Simulation summary

## clean (0001) surface of cobalt, surface Co atom (bonded to 9 Co, and to Ta of the adsorbate; 0.1 Å below the adsorbate-free surface's top heavy atom) beside intact adsorbed TaCl5, coverage 1.19 per nm²
r2SCAN ΔSCF on r2SCAN+rVV10 geometries results
remark: its lab check passed, but had no case like this; about the mean of a spin-split line
Co 2p3/2 binding energy shift relative to the substrate peak: 0.07 eV
Co 2p3/2 BE shift from the substrate line (initial-state part only): -0.06 eV
Co 2p3/2 XPS shift due to final-state effects, measured from the substrate's own peak: 0.13 eV